First-principles data

Calculations on rhombohedral Th₂GeC [R3̄m] with r2SCAN+rVV10 yield a formation energy of -0.56 eV/atom.
Calculations on tetragonal CaPaSb₂ [I4₁/amd] with r2SCAN yield a volume of 32.0 Å^3/atom.
With r2SCAN, we obtain for monoclinic IrGe₂(1 0 1) [P2/m] an E_surf of 1.13 J m⁻².
With HSE06, we obtain for trigonal Ga₂₃Si₂As₁₂P₁₁ [P3m1] a calculated band gap with SOC of 0.61 eV and a signed distance to the hull of all other phases (positive above) of 41 meV atom⁻¹.